1. Cu2HgGeSSe3 [Cm], (010) surface, 8.0 Å film: HSE06 calculated electronic band gap 1.93 eV
2. AuIn2NiPd [#156]: r2SCAN electronic density of states near the Fermi level (within about 0.4 eV) 0.457 states/eV per atom
3. GeIrMnTi [#216]: PBEsol mean atomic volume 13.1 Å3/atom
4. Co9NbTa2(0001) surface [#166], 6.2 Å film: PBEsol E_surf 3.00 J/m^2
5. AgInPtSc [#216]: PBEsol bulk modulus B 131 GPa
6. Ag2CuIn4 [#12]: BEEF-vdW electronic density of states near the Fermi level (within about 0.2 eV) 0.383 states/eV per atom
7. Rb4SSe4Te [#8]: HSE06 calculated electronic band gap 1.79 eV
8. CdMg5S6, thin (010)-oriented layer, about 11 Å thick ({110} on the underlying cubic axes), with Se for the outermost S: r2SCAN calculated electronic band gap 1.51 eV
9. TlSe-type InKS2, Cd replacing In (Cd_In), 1 in 8: r2SCAN lattice parameter along the a axis 7.773 Å, c 6.769 Å, doped-site bond distance d_avg, averaged over the 4 nearest neighbours 2.565 Å, relative change in volume per atom -0.227 %
10. AgMo6(010) surface [#69], 6.6 Å film: r2SCAN electronic density of states near the Fermi level (within about 0.2 eV) 0.929 states/eV per atom
11. Ca2Pt3AlSi4 [C222], Ir substituting for Pt (4-fold site), 1 in 9: r2SCAN (remark: doubtful: it includes the strain energy of another functional's geometry) substitution energy 0.43 eV
12. MoCo3Ni4 [I4/mmm], (100) surface, 8.7 Å film: HSE06 net magnetization 1.21 μB/atom
13. AgInMg2Te4 [#121], Ga replacing In (Ga_In), 1 in 4: PBEsol substitution energy 0.06 eV
14. Ni5PPt6(010) surface [#71], 10.4 Å film: r2SCAN electronic density of states near the Fermi level (within about 0.2 eV) 0.830 states/eV per atom, spin polarization around the Fermi energy -49.61 %, largest atomic spin magnetic moment 1.163 μB
15. AgGaS3Zn [#8], Se replacing S (Se_S) (next to 1 Ag, 1 Ga and 2 Zn), 1 in 18: r2SCAN+rVV10 (remark: doubtful: it includes the strain energy of another functional's geometry) substitution energy 0.43 eV
16. Zn2SiO4-V [Imma], B substituting for Si, 1 in 4: BEEF-vdW (remark: doubtful: the moment doesn't fit the electron count, so bands are partly filled on this k-mesh) calculated max. energy gap near EF 2.422 eV, calculated electronic gap between occupied and empty levels 0.000 eV; vs measured: undoped Zn2SiO4 (willemite, R-3): band gap = 5.4 eV
17. Ag4Sn3Sr2Zn [#21], Eu replacing Sr (Eu_Sr), 1 in 6: r2SCAN electronic density of states near the Fermi level (within about 0.4 eV) 0.559 states/eV per atom, spin polarization around the Fermi energy 25.44 %, net spin magnetization integrated over the cell 7.343 μB, largest atomic spin magnetic moment 6.936 μB
18. MoTa2 [#139]: SevenNet-l3i5 (machine-learned potential) mean atomic volume 17.4 Å3/atom
19. CsF6Re [#148], Br replacing F (Br_F), 1 in 18: PBEsol net spin magnetization integrated over the cell 6 μB, largest atomic spin magnetic moment 1.062 μB
20. MgInGaO4 [Imma]: PBEsol+D3 calculated max. energy gap near EF 1.899 eV, calculated electronic gap between occupied and empty levels 1.899 eV
21. F5KN2O2S [#11], Cl replacing S (Cl_S), 1 in 4: rVV10 net spin magnetization integrated over the cell 1 μB, largest atomic spin magnetic moment 0.185 μB
22. La2InGa [P4/mmm], Zn substituting for Ga, 1 in 8: r2SCAN substitution energy 0.47 eV
23. WPt3 [Pmmn], (100) surface, 6.8 Å film: PBEsol E_vac − EF 5.33 eV
24. Ca2IrInN [P4/mmm], Ge substituting for In, 1 in 6: HSE06 electronic density of states near the Fermi level (within about 0.4 eV) 0.402 states/eV per atom